Simulation summary

RhPtSb4 in P21/c
functional: r2SCAN
interband ε2 (0.5 eV): 37
interband ε2 (0.75 eV): 15
interband ε2 (1 eV): 12
interband ε2 (1.25 eV): 18
interband ε2 (1.5 eV): 17
interband ε2 (2 eV): 28

Ga4Sn in I4/mmm
functional: r2SCAN
plasma frequency: 7.80 eV
rms Fermi velocity: 11.6 ×10⁵ m/s
resistivity times mean free path: 10.2 ×10⁻¹⁶ Ω m²
lowest plasma frequency: 6.46 eV
highest plasma frequency: 8.39 eV
resistivity times mean free path along best axis: 8.89 ×10⁻¹⁶ Ω m²

Sc2AgGa9 in P4/mmm
functional: r2SCAN
states at the Fermi level: 0.35 per eV per atom

WAlGe in P3₂12, No. 153
functional: r2SCAN
electrons per atom (filled shells, Ge 4p): 2.8
band centre from the Fermi level (filled shells, Ge 4p): -4.30 eV

double perovskite Sr₂ZnOsO₆
functional: r2SCAN
magnetisation: 0.19 T
spin polarisation at Fermi level: 100 %

LiTlMnBr₄ in I4̄, No. 82
functional: r2SCAN+U+rVV10
largest spin moment within a sphere: 4.47 μB

WMo₂Te₄S₂ in P3m1, No. 156
functional: HSE06
calculated least direct gap: 0.11 eV
calculated band gap with spin-orbit coupling: 0.00 eV

CeBrCl₃ in C2/m, No. 12
functional: r2SCAN+rVV10
mean Bader basin volume (Ce): 17.4 Å³
mean Bader basin volume (Br): 32.9 Å³
mean Bader basin volume (Cl): 28.0 Å³

CaAgAl in Pnma, No. 62
functional: r2SCAN
volume: 22.1 Å³ per atom

Co₂Pd₉Cu in P4/mmm, No. 123
functional: r2SCAN
site moments (Co): 2.34 μB

Hf₆Rh₇Ga₁₆ in Fm3̄m, No. 225
functional: r2SCAN
states at the Fermi level: 0.47 per eV per atom

K3Gd3P4S16 in C2/c
functional: r2SCAN+rVV10
magnetic moment: 0.81 μB per atom